Computed values

Task: estimate the r2SCAN+rVV10 result for polar orthorhombic Hf0.5Zr0.5O2 (space group Pca2₁) ((001) film at +2% biaxial strain, one quasi-random Hf16Zr16O64 cell).
Answer: density (ρ) 8.042 g/cc and effective phonon frequency of the polar modes 287 1/cm